Simulation summary

Compound, Space group, Case, Functional, Remark, Result
Zr4AlPb(11-20), P-6m2, 10.0 Å film, PBE, -, density of states within about 0.2 eV of the Fermi energy 0.936 states/eV per atom
niobium diselenide (NbSe2), P6_3/mmc, "two-dimensional crystal, 4 layers", PBE+D3(BJ), -, density of states within about 0.2 eV of the Fermi energy 0.869 states/eV per atom
CsCl-type MgPd(110), Pm-3m, 6.8 Å film, PBEsol, -, density of states within about 0.2 eV of the Fermi energy 0.368 states/eV per atom
FeCoTe2, P-4m2, "sheet, 3 layers", rev-vdW-DF2, doubtful, density of states within about 0.2 eV of the Fermi energy 0.683 states/eV per atom
HfZr, P-6m2, "(11-20) surface, 12.9 Å film", PBE, doubtful, density of states within about 0.2 eV of the Fermi energy 0.913 states/eV per atom
bcc indium(111), -, 15.1 Å film, PBE, doubtful, density of states within about 0.2 eV of the Fermi energy 0.311 states/eV per atom
Ti4AgCu(110), P4/mmm, 4.1 Å film, r2SCAN, -, density of states within about 0.2 eV of the Fermi energy 1.562 states/eV per atom
BeFeCoSi, F-43m, "(110) surface, 5.6 Å film", PBE, doubtful, density of states within about 0.2 eV of the Fermi energy 0.954 states/eV per atom
RuCo2, -, "(100)-oriented film, about 9 Å thick ({10-12} on the underlying hexagonal axes), with Rh for the outermost Co", PBEsol, doubtful, density of states within about 0.2 eV of the Fermi energy 1.370 states/eV per atom
C16 Zr2Rh(101), -, 4.2 Å film, PBEsol, -, density of states within about 0.2 eV of the Fermi energy 1.241 states/eV per atom
ZrTiNbN3(010), Imm2, 4.4 Å film, PBEsol, -, density of states within about 0.2 eV of the Fermi energy 0.473 states/eV per atom
body-centered cubic niobium(001), -, 11.6 Å film, optB86b-vdW, -, density of states within about 0.2 eV of the Fermi energy 1.318 states/eV per atom
1T-TiSe2, P-3m1, -, optB86b-vdW, -, density of states within about 0.2 eV of the Fermi energy 0.316 states/eV per atom; average electron speed at the Fermi level 4.171 10⁵ m/s
CuZnO2, P3m1, "(11-20) surface, 8.0 Å film", PBE+U, -, density of states within about 0.2 eV of the Fermi energy 0.586 states/eV per atom
molybdenum (Mo), Im-3m, "(110)-oriented surface, 19.8 Å film", PBE, -, density of states within about 0.2 eV of the Fermi energy 0.753 states/eV per atom
B2 CoAl, Pm-3m, "(110) surface, 8.0 Å film", PW91, -, density of states within about 0.2 eV of the Fermi energy 0.701 states/eV per atom